When the gas-phase dissociative ionization e⁻ + PH2(NEtMe) → PH2⁺ + NEtMe + 2 e⁻ is calculated with r²SCAN-D4//ωB97X-D3(BJ) (remark: not checked against measurements), the thermochemical onset at 0 K is 12.60 eV.
When gaseous RuCl2(NH2)⁻ (triplet, anion of: amidodichlororuthenium) is calculated with PBE0-D3(BJ)//ωB97X-D3(BJ) (remark: the singlet is spin-contaminated, so the true gap is probably about twice this), the ΔE_elec(singlet − triplet) is 0.34 eV.